ZnSi₂O₅ in Cccm, #66
functional: r2SCAN
net magnetic moment μ: 0.00 μB/atom

CsMnBr₃ in P6₃/mmc, #194
functional: r2SCAN+U+rVV10
net magnetic moment μ: 0.00 μB/atom

ZrV2O5 in P21/c
functional: r2SCAN+U+rVV10
net magnetic moment μ: 0.00 μB/atom

CoNi₂Zn₂P₂S₂ in R3̄m, #166
functional: r2SCAN+rVV10
remark: the magnetic order is undecided
net magnetic moment μ: 0.15 μB/atom

RuSF₂ in P3₁21, #152
functional: r2SCAN+rVV10
net magnetic moment μ: 0.00 μB/atom

ScMnNi in Imma, #74
functional: r2SCAN
net magnetic moment μ: 1.00 μB/atom

Ca₇La₂TbYO₉ in Cmmm, #65
functional: r2SCAN0
remark: 4f moments left out
net magnetic moment μ: 0.06 μB/atom

Sc2Si in I4/mmm
functional: r2SCAN
net magnetic moment μ: 0.19 μB/atom

FeMoF₇ in Imma, #74
functional: r2SCAN+U
net magnetic moment μ: 0.00 μB/atom

Ag₂PbBi₂Te₂ in R3̄m, #166
functional: r2SCANh
net magnetic moment μ: 0.00 μB/atom

Mn2Ga2Sn3Si2 in I4/mmm
functional: r2SCAN
net magnetic moment μ: 0.00 μB/atom

MoPNSe₃ in P1, #1
functional: r2SCAN+rVV10
net magnetic moment μ: 0.00 μB/atom